Simulation summary

With r2SCAN, we obtain for monoclinic Mg₂Au₃Ga₂ (C2/m) a product of resistivity and electron mean free path along the least favourable axis of 34.7 ×10⁻¹⁶ Ω m².